Calculations on the Zr self-interstitial in monoclinic ZrO2 (space group P21/c) (charge +3, spin 1/2, about C1 symmetry, nucleus: Zr with 7 O at 2.01 to 2.36 Å and 1 Zr at 2.57 Å, 2.57 Å from the atom with the most spin) with DD-PBE0 on HSE06 geometries (remark: not checked against measurements) yield a C_Q(⁹¹Zr) of 36.9 MHz. With DD-PBE0 on HSE06 geometries, we obtain for Al on Hf's site next to a vacancy of O in HfZrO4 (space group Pc) (polar orthorhombic phase, Hf and Zr in alternate (001) planes, charge 0, spin 1/2, on the O site with 2 Hf and 2 Zr at a mean 2.19 Å, about C1 symmetry, nucleus: Zr with 6 O at 2.04 to 2.28 Å, 3.45 Å from the atom with the most spin) (remark: not checked against measurements) a C_Q(⁹¹Zr) of 48.6 MHz.